DFT results

formula & space group & case & theory & remark & surface energy σ [J m-2] \\
\hline
Al2AsSb & R3m & (11-20) surface, 10.6 Å film & PBEsol & doubtful: it includes the strain energy of another functional's geometry & 0.6 \\
(11-20) CaMn2P2 surface & P-3m1, No. 164 & 3.7 Å film & r2SCAN & doubtful: it includes the strain energy of another functional's geometry & 1.0 \\
GeSi2N4 & P21/m & (100) surface, 13.5 Å film & SCAN & doubtful: it includes the strain energy of another functional's geometry & 2.4 \\
(001) scheelite strontium tungstate surface & - & 8.9 Å film & PBEsol & - & 0.5 \\
(100) Zr2N surface & P4_2/mnm, No. 136 & 8.1 Å film & r2SCAN & - & 2.5 \\
(0001) β-germanium(IV) nitride surface & P6_3/m, No. 176 & 7.7 Å film & PBEsol & - & 2.2 \\
TiS & P-6m2 & (11-20) surface, 9.8 Å film & SevenNet-0 (machine-learned potential) & - & 1.0 \\
chalcopyrite CdSnAs2 & I-42d & (110) surface, 6.5 Å film & PET-MAD-S 1.6+D3(BJ) (machine-learned potential) & - & 0.7 \\
TaNbO5 & P21/m & (010) surface, 9.6 Å film & CHGNet 0.3.0+D3(BJ) (machine-learned potential) & - & 0.8 \\
(11-20) TaSiC2 surface & R3m, No. 160 & 9.6 Å film & RPBE & doubtful: it includes the strain energy of another functional's geometry & 1.6 \\
SrCu2Ge2 & I4/mmm & (100) surface, 6.3 Å film & PBEsol & - & 1.1 \\
(110) delta-titanium mononitride surface & - & 7.4 Å film & LDA & - & 3.3 \\